With r2SCAN meta-GGA, we obtain for a V_O–N complex (2 N in place of 2 O next to the vacancy) near the a-SiO₂/a-InGaZnO₄ interface in model 2 (1.3 Å into the a-InGaZnO₄ from interface 2) (remark: one site in one model; a metastable level in HSE06; the glass itself may hold the carrier; the same calculation in HSE06 missed its lab check) a (+2/+1) charge transition level above the a-InGaZnO₄ VBM of 0.89 eV and a (+1/0) charge transition level above the a-InGaZnO₄ VBM of 0.69 eV.
Calculations on V_O–2H complex near the interface of a-Al₂O₃ on a-InGaZnO₄ (1.6 Å into the a-InGaZnO₄ from interface 2) with HSE06 hybrid DFT (remark: one site in one model; the glass itself may hold the carrier; the passivant doesn't stay bonded at the defect; a nearby site is lower; a lower state of another sort isn't counted; includes a wider rearrangement of the stack; an unsure charge correction; this method missed its lab check) yield a (+4/+2) charge transition level above the a-InGaZnO₄ VBM of 2.51 eV.